DFT results

crystal; symmetry; system; method; remark; result
diamond cubic Si; Fd-3m; Fe on Si's site, charge +1, spin 3/2, about Cs symmetry, nucleus: Si with 3 Si at 2.32 to 2.37 Å and 1 Fe at 2.39 Å, 2.39 Å from the atom with the most spin, mean of 2 alike; DD-PBE0 on HSE06 geometries; "not fully relaxed; may be spin-contaminated; not a gapped ground state in this method; sensitive to the k-mesh"; net spin within the atom's Voronoi cell -0.091 electrons
the gas-phase ion-pair formation e⁻ + MoF3 → MoF2⁺ + F⁻ + e⁻; -; -; ωB97M-V//ωB97X-D3(BJ); not checked against measurements; 0 K thermochemical threshold energy 10.78 eV
hydroxylated monoclinic ZrO2(-111), with 4.5 bridging OH per nm²; -; "HfCl4 adsorbed on a full inhibitor layer of aniline (bound by aniline + OH* → C6H6N* + H2O; 2.3 per nm²), 1.33 nm² cell"; transition-state theory on r2SCAN+rVV10; "not checked against measurements; with estimated vibrations"; "activation energy of non-dissociative desorption at 250 °C (Arrhenius) 1.47 eV; log10 of the pre-exponential factor for molecular desorption in s⁻¹ at 250 °C 17.3; decadic logarithm of the molecular desorption rate constant in s⁻¹ at 150 °C -0.3; decadic logarithm of the molecular desorption rate constant in s⁻¹ at 250 °C 3.1; decadic logarithm of the molecular desorption rate constant in s⁻¹ at 350 °C 5.4"
Pd in place of one Ni atom 4.0 Å below the Ni/Si-terminated NiSi(111) surface; -; axes b < a < c; RPBE on rescaled rev-vdW-DF2 geometries; the same calculation in rev-vdW-DF2 missed its lab check on pure metals; E_sub (Pd from Pd(s), Ni to FM Ni(s)) 0.21 eV
SiMe3(NEt2) adsorbed on Ru(0001), with a quarter layer of O in hcp hollows (2×2); -; coverage 0.99 per nm², intact; rev-vdW-DF2; -; minimum H-Ru distance between adsorbate H and surface Ru 2.04 Å
amorphous SiO2 surface with an OH density of 4.1 nm⁻²; -; "reaction [C6H4N3]* + RuO4 → [C6H4N3]O2RuO2* at a full inhibitor layer of benzotriazole (bound by benzotriazole + OH* → C6H4N3* + H2O; 2.1 per nm²), 1.45 nm² cell, gas at 10 Pa"; transition-state theory on optB88-vdW//r2SCAN+rVV10; "not checked against measurements; one patch of a glass that a learned potential made; the product can fall back, so it assumes a further step that takes 1 s; the slab has a lower form; with estimated vibrations"; "lg(r_net / s⁻¹) per site, competing pathways excluded, T = 150 °C -4.2; lg(r_net / s⁻¹) per site, competing pathways excluded, T = 250 °C -5.7; lg(r_net / s⁻¹) per site, competing pathways excluded, T = 350 °C -6.7"
P substituting for Al at the (112)[1-10] symmetric tilt grain boundary in θ-CuAl2; -; 1.21 solute atoms per nm²; r²SCAN; "may include another fault beside the boundary; a lower structure may exist"; "minimum P–Cu separation 2.33 Å; minimum P–Al separation 2.35 Å; dilation normal to the GB plane relative to the clean GB -0.01 Å"
rock-salt MgO with 2 Be for Mg in 16 formula units; -; one quasi-random cell, (001) film at +1% biaxial strain, space group P1, pseudocubic axes a ≤ b; r2SCAN+rVV10; "not checked against measurements; includes local shifts around the defects"; "polar displacement parallel to a averaged over magnesium sites 0.029 Å; average polar displacement of Mg along b 0.015 Å; site-averaged Mg polar displacement δc 0.024 Å; P_ionic from formal oxidation states 20.0 μC/cm2"
w-AlN with a 180° domain wall on (11-20); -; the armchair inversion boundary, at -1% biaxial strain across the polar axis; r2SCAN+rVV10; -; "average bond length of Al in the domain interior 1.879 Å; lav(Al), domain wall 1.872 Å; Al mean bond length (moving domain wall, transition state) 1.867 Å"
gas-phase fragmentation of the RuI(CO)4⁻ anion to RuI(CO)3⁻ and neutral CO; -; -; ωB97M-V//ωB97X-D3(BJ); not checked against measurements; D(0 K) 1.02 eV
InGaZnO4 in a low-density amorphous state at 5.24 g/cm³; -; "H atom (of a hydroxyl; nearest O at 0.982 and 1.92 Å; its O has Ga at 1.84 Å (which has 4 O), Zn at 2.00 Å (4 O)) at interstitial H (charge +1; as a hydroxyl; nearest metals Ga at 2.3 Å, Zn at 2.6 Å, Zn at 2.8 Å, Ga at 3.3 Å and In at 3.5 Å)"; r²SCAN; "such values missed their lab check, which had only other elements; a learned potential made the glass"; "²H quadrupole coupling constant C_Q 0.243 MHz; asymmetry parameter of the nuclear quadrupole interaction 0.11"
gaseous NbO(OH)2⁻; -; singlet, anion of: dihydroxooxoniobium; r2SCAN-D4//ωB97X-D3(BJ); -; triplet energy relative to the singlet (without ZPE) 0.30 eV